DFT results

PET-MAD-S 1.6 (machine-learned potential) run on tetragonal TiCuAl2 (P4/mmm, #123) finished: Hill-averaged shear modulus GH = 68.99 GPa, Young's modulus E in the Hill approximation = 173.3 GPa, stiffness matrix element C11 = 196.4 GPa, stiffness matrix element C12 = 54.28 GPa, stiffness matrix element C13 = 100.4 GPa, stiffness matrix element C33 = 162.6 GPa
PBEsol run on L21 TiAlRu2, Fe dopant on a Ru site (FeRu), sublattice concentration 1/16 finished: unit cell dimension a = 6.015 angstrom, mean distance between the dopant and its 8 nearest neighbours = 2.607 angstrom, ΔV/V (per-atom volumes) = -0.475 %
HSE06+D3(BJ) run on tetragonal AlGa2P3 (I-4m2, #119) finished: calculated largest energy gap near the Fermi level = 2.281 eV, calculated E_gap (HOMO-LUMO) = 2.281 eV
PBEsol run on cubic Ni2Si (Fm-3m, #225) (remark: doubtful: it includes the strain energy of another functional's geometry) finished: formation enthalpy = -0.42 eV/atom; vs lab value: Ni2Si (Pnma): formation enthalpy = -33.5 kcal/mol (298 K, listed as formation energy)
rev-vdW-DF2 run on CdCl2-type CoCl2 (R-3m), sheet, 2 layers finished: electron affinity (EA) = 6.27 eV
PBE run on (010)-oriented orthorhombic HfTiN surface (Cmmm, #65), 7.5 Å thick layer (remark: doubtful: it includes the strain energy of another functional's geometry) finished: surface energy σ = 2.62 J/m²
LDA run on rhombohedral CrSiTe3 (R-3, #148), Al dopant on a Si site (AlSi), sublattice concentration 1/6 (remark: doubtful: it includes the strain energy of another functional's geometry) finished: energy of substitution = -0.13 eV
PBEsol run on tetragonal CuZr2, Au dopant on a Cu site (AuCu), sublattice concentration 1/9 finished: near-Fermi-level density of states (DOS, window half-width ≈ 0.4 eV) = 0.705 states/eV per atom
PBEsol run on (010)-oriented orthorhombic SrSnS3 surface (Pnma, #62), 3.9 Å thick layer finished: average nearest-neighbor distance = 2.487 angstrom, slab thickness between the outermost nuclei = 3.135 angstrom, shortest nearest-neighbor distance = 2.352 angstrom
rSCAN run on rhombohedral ZrSiC2 (R3m, #160) finished: calculated VBM–CBM gap = 1.27 eV
PBE run on rhombohedral PbB2GeO6 (R-3, #148), Bi dopant on a Pb site (BiPb), sublattice concentration 1/4 finished: unit cell dimension a = 4.829 angstrom, c = 17.07 angstrom, mean distance between the dopant and its 6 nearest neighbours = 2.582 angstrom, ΔV/V (per-atom volumes) = 0.475 %
AM05 run on SrPtSi (P213), (001) surface, 9.8 Å film finished: calculated VBM–CBM gap = 0.00 eV
HSE06@PBE run on rhombohedral Sn3S2Se4 (R3, #146), 2D sheet, 1-layer-thick film finished: calculated VBM–CBM gap = 1.66 eV
PBE run on HfIr3, slab model of the (111) surface, thickness ~9 Å, Zr replacing the outermost Hf atoms finished: calculated VBM–CBM gap = 0.00 eV
vdW-DF run on (11-20)-oriented rhombohedral ScInO3 surface (R3c, #161), 10.8 Å thick layer finished: calculated VBM–CBM gap = 2.12 eV
PBEsol run on (001)-oriented cubic Pb surface (Fm-3m, #225), 9.8 Å thick layer finished: work function φ = 4.11 eV; vs lab value: Pb (fcc, Fm-3m): work function = 4.25 eV (photoelectric emission)
PBE run on tetragonal ordered Hf0.2Zr0.8O2 (I4/m, #87), vanadium dopant on a Hf site, sublattice concentration 1/4 finished: total spin magnetic moment of the cell = 1 μB, largest local magnetic moment (spin contribution) = 0.905 μB
HSE06 run on ordered MoSeTe0.25S0.75, 2D sheet finished: calculated VBM–CBM gap = 0.23 eV
r²SCAN+rVV10 run on (0001)-oriented rhombohedral W4Cr surface (R-3m, #166), 4.5 Å thick layer (remark: doubtful: it includes the strain energy of another functional's geometry) finished: surface energy σ = 4.23 J/m²
PET-OMat-S (machine-learned potential) run on orthorhombic TaW3Si8 (Fmmm, #69), As dopant on a Si site (AsSi) (next to 5 Si, 1 Ta and 4 W), sublattice concentration 1/16 finished: energy of substitution = 0.92 eV
r2SCAN run on hexagonal HfN (P6_3/mmc, #194) finished: near-Fermi-level density of states (DOS, window half-width ≈ 0.2 eV) = 0.244 states/eV per atom, Fermi-surface average of vF = 6.865 10⁵ m/s
PBE run on In2Ga3P5 (Imm2), (100) surface, 6.0 Å film finished: average nearest-neighbor distance = 2.403 angstrom, slab thickness between the outermost nuclei = 4.656 angstrom, shortest nearest-neighbor distance = 2.338 angstrom
MACE-MPA-0 (machine-learned potential) run on (11-20)-oriented hexagonal WO3 surface (P6/mmm, #191), 8.6 Å thick layer (remark: doubtful: the cells may differ in a second way, such as a distortion that only some of them made, so their differences needn't come from the stated change) finished: surface energy σ = 1.38 J/m²
SevenNet-0 (machine-learned potential) run on orthorhombic ordered Ge0.5Si0.5O2 (Cmmm, #65) finished: cell volume per atom = 8.9 Å³ per atom